DFT results

DFT-r2SCAN gives AgGeBO4 in I-4 a calculated bandgap of 2.27 eV.